{"compound": "Ge2O8TiZr", "space_group": "Cm, monoclinic", "system": "neutral Ti_{Ge} (5-fold site), 36-atom simulation cell, with respect to the elemental phases", "method": "SevenNet-l3i5+D3(BJ) (machine-learned potential)", "defect formation energy [eV]": -4.50}
{"compound": "AgTa3", "space_group": "Pm-3n, cubic", "method": "r2SCAN meta-GGA", "volume [Å³ per atom]": 17.7}
{"compound": "CoFe2MnPt2", "space_group": "P4mm, tetragonal", "method": "MACE-MPA-0 (machine-learned potential)", "lowest optical phonon at the zone centre (negative if imaginary) [cm⁻¹]": 64.77}
{"compound": "NiSb4SnTi10", "space_group": "C2, monoclinic", "system": "neutral Ti_{Sb}, 32-atom simulation cell, with respect to the elemental phases", "method": "HSE06 hybrid DFT", "remark": "doubtful: it includes the strain energy of another functional's geometry", "defect formation energy [eV]": 2.37}
{"compound": "Ir3Mo2Rh3", "space_group": "P-6m2, hexagonal", "system": "neutral V_{Mo} (site 2 of 2), 24-atom simulation cell, with respect to the elemental phases", "method": "PET-OMAD-S (machine-learned potential)", "defect formation energy [eV]": 2.64}
{"compound": "Ga3Al5P8", "space_group": "R3m", "system": "neutral Ga vacancy (site 3 of 3), 48-atom cell", "method": "optB88-vdW", "remark": "doubtful: the moment doesn't fit the electron count, so bands are partly filled on this k-mesh", "net spin moment of the cell [μB]": 0.750, "largest spin moment on one atom [μB]": 0.234}
{"compound": "Al4FeLa2Ni2Ru", "space_group": "P-4m2, tetragonal", "method": "DFT (PBEsol)", "volume [Å³ per atom]": 17.6}
{"compound": "CaFHO (100)", "space_group": "Pmn21, orthorhombic", "system": "t_film = 7.0 Å", "method": "r2SCAN meta-GGA", "calculated band gap [eV]": 5.02}
{"compound": "BiSb2ScSe6", "system": "2D sheet", "method": "mTASK", "remark": "doubtful", "electron affinity [eV]": 3.76}
{"compound": "Ca4IrO6", "space_group": "R-3c", "system": "In substituting for Ir, 1 in 4", "method": "HSE06 hybrid DFT", "remark": "doubtful: it includes the strain energy of another functional's geometry", "substitution energy [eV]": -0.58}
{"compound": "Al2BaPt2", "space_group": "I4/mmm, tetragonal", "method": "DFT-LDA", "remark": "doubtful: it includes the strain energy of another functional's geometry", "energy of formation [eV per atom]": -0.88}
{"compound": "La2Zr2O5Te2", "space_group": "I4/mmm", "system": "(101) surface, 12.2 Å film", "method": "N12", "ionization potential [eV]": 3.13}